DFT results

## TaMo6 [I4/mmm]
DFT (PBEsol) results
lowest optical phonon frequency at Γ (imaginary shown as negative): 84.85 1/cm

## rhombohedral MoFeIrGe [R3m]
PET-OMat-S (machine-learned potential) results
bulk modulus K: 192 GPa

## tetragonal NbCo₃ [I4/mmm], at 3 GPa
DFT (PBEsol) results
magnetic moment: 0.45 μB per atom
observed: NbCo3 (C15, Fd-3m) at ambient pressure: saturation moment per atom 0.128 μB

## orthorhombic Ti₂Cu₇ [Fmmm]
r2SCAN meta-GGA results
lowest optical phonon frequency at Γ (imaginary shown as negative): 77.00 1/cm

## tetragonal LaMnAl₆ [P4/mmm], spins alternating (100) planes
r2SCAN meta-GGA results
mean atomic volume: 19.6 Å3/atom

## tetragonal TaP [I4₁md]
LAK results
mean atomic volume: 16.1 Å3/atom

## monoclinic SiO₂ [P2₁/c], -2.25% biaxial strain in the (100) plane, other dimensions held
DD-RSH-CAM results
theoretical electronic band gap: 10.98 eV
observed: unstrained SiO2 (phase not stated): band gap 9.0 eV (indirect)

## orthorhombic CdSnO₂ [Pmn2₁]
DFT (PBEsol) results
ΔHf: -1.07 eV atom⁻¹

## HfTiO4 [P212121]
HSE06 hybrid DFT results
mean atomic volume: 11.8 Å3/atom

## C4F6 [R-3m], at 6 GPa
GLLB-SC results
theoretical electronic band gap: 8.82 eV

## cubic MgScIr₄ [F-43m], on the lattice of MgYIr4
MACE-MPA-0 (machine-learned potential) results
polycrystalline P-wave velocity: 4.040 km s⁻¹
polycrystalline transverse sound velocity: 1.992 km s⁻¹
θD^el: 257.3 K

## monoclinic SbGa₃Se₆ [P2₁/m]
N12-SX results
theoretical minimum direct band gap: 1.533 eV

## tetragonal Sc₂MnAgC [P4/mmm]
r2SCAN meta-GGA results
remark: not the ground state; doubtful
bulk modulus K: 108 GPa

## rhombohedral Mo₂Co₃Ag₂ [R3m]
DFT (PBEsol) results
mean atomic volume: 13.7 Å3/atom

## Hf3TiFe2 [Amm2]
DFT (PBEsol) results
magnetic moment: 0.12 μB per atom

## tetragonal Mn₂FeInN [P4/mmm]
HLE17 results
magnetic moment: 1.68 μB per atom

## orthorhombic Ni₂CuTi₅ [Imm2]
HSE06 hybrid DFT results
mean atomic volume: 14.3 Å3/atom

## Ag2GeSiTe4 [Fmm2], +1% uniaxial strain along [001]
HSE06 hybrid DFT results
distance from tellurium to the furthest atom in its first coordination sphere: 2.928 Å

## La4AsTe3 [R-3m]
OFR2 results
remark: doubtful: it includes the strain energy of another functional's geometry
ΔHf: -1.77 eV atom⁻¹

## orthorhombic InSbSe₃ [Cmc2₁]
r2SCAN+D3(BJ) results
ΔHf: -0.47 eV atom⁻¹

## rhombohedral Hg₂Cd₅S₄Se₃ [R3m]
Stillinger-Weber (force field) results
mean atomic volume: 26.1 Å3/atom

## trigonal BaScP₂O₈ [P-3m1]
HSE06 hybrid DFT results
theoretical electronic band gap: 0.00 eV

## Mn2AgSnS4 [I-4]
DFT (PBEsol) results
density of states N(E) averaged over approximately EF ± 0.2 eV: 0.555 states/eV per atom
max. atomic spin moment ms: 3.737 μB

## triclinic C₂₂H₁₂N₂O₂S [P-1], at 0.5 GPa
SCC-DFTB+LJ (tight binding) results
theoretical electronic band gap: 1.57 eV